Computed values

Formula; Space group; Case; Theory; Remark; Result
ScAlO3 (scandium aluminate); R32; Ga_Al, substituted fraction x = 1/8; LAK; -; "computed widest gap near the Fermi level 5.064 eV; computed gap between filled and empty levels 5.064 eV"
Bi3SbSe2Te4; Cm; -; PBEsol; doubtful: the gap is so narrow that the bands may be inverted; electron effective mass 0.09 m_e
ordered In0.5Ga0.5N; P3m1; -; PET-OMAD-S (machine-learned potential); -; volume 13.4 Å³/atom
ZrTi3Ge4Si4; C222; -; LDA; -; density of states within about 0.4 eV of the Fermi level 0.359 states/eV per atom
Hf2SnS6; C2/m; 2D form, 1L nanosheet; HSE06@PBE; -; electron affinity 5.18 eV
CdZnSe2; P3m1; neutral Cd vacancy (site 1 of 2), 32-atom cell, from the pure elements; PBEsol; doubtful; formation energy 2.76 eV
ThTe2I2; C2/m; -; PBEsol; -; computed smallest direct gap 0.806 eV
TaVH(010) slab; Cm; film 4.8 angstroms in thickness; PET-OMat-S (machine-learned potential); -; surface energy 2.32 J/m2